Computed values

When B2 W0.5Mo0.5 (P = 6 GPa) is calculated with LAK (remark: doubtful: it includes the strain energy of another functional's geometry), the enthalpy relative to the CuPt-type phase is -458.2 meV per atom.